{"formula": "trigonal InGaMo₂O₈", "sg": "P-3m1, no. 164", "xc": "r2SCAN+U shifted to the HSE06 gap", "static refractive index n(0)": 2.02, "optical permittivity ε_opt": 4.06, "real part of the complex refractive index at 589 nm": 2.08, "optical anisotropy Δn in the long-wavelength limit": 0.013, "Δn at 589 nm": 0.004, "V-number": 20}